Mg8Pd2In3 [Cmmm] by r2SCAN -> plasma frequency 5.12 eV, rms Fermi velocity 8.09 ×10⁵ m/s, resistivity times mean free path 16.1 ×10⁻¹⁶ Ω m², lowest plasma frequency 3.85 eV, highest plasma frequency 5.71 eV, resistivity times mean free path along best axis 13.4 ×10⁻¹⁶ Ω m²